Computed values

ScAl5N6 (P31m)
functional: DFT-LDA
calculated bandgap: 3.8 eV

In6N3S2O (No. 12)
functional: r2SCAN+rVV10
calculated bandgap: 0.0 eV

Ge2SiC (No. 25), -1.5% biaxial strain in the (001) plane
functional: r²SCAN
calculated bandgap: 0.0 eV

Au2Sr4AsP (No. 10)
functional: r2SCAN+D3(BJ)-ATM
calculated bandgap: 0.4 eV

Ag4KCsRb2S4 (No. 12)
functional: DSH
calculated bandgap: 2.0 eV

CsBrF2 (No. 58), +1.5% biaxial strain in the (010) plane, other dimensions held
functional: DD-r2SCANH
calculated bandgap: 8.0 eV

SnSe2O6 (No. 14), +1.2% biaxial strain in the (100) plane
functional: HSE
calculated bandgap: 4.9 eV

Au2AgZn4 (R-3m), on the lattice of Au2CuZn4
functional: HSE
calculated bandgap: 0.0 eV

PbRhMnTi (No. 216)
functional: HSE
remark: doubtful
calculated bandgap: 0.5 eV

ZnAu3 (No. 194)
functional: HSE
calculated bandgap: 0.0 eV

t-zirconium(IV) oxide
functional: DD-RSH-CAM
calculated bandgap: 6.6 eV
experiment: band gap = 5.8 eV (tetragonal)

YCsS2 (No. 166)
functional: r²SCAN
calculated bandgap: 2.5 eV